First-principles data

When La3PtCu intermetallic (space group C2/m, no. 12) is calculated with r2SCAN meta-GGA, the number of 3d electrons per copper atom in filled states is 9.7 and the barycentre of the filled part of the Cu 3d band referenced to the Fermi energy is -3.24 eV.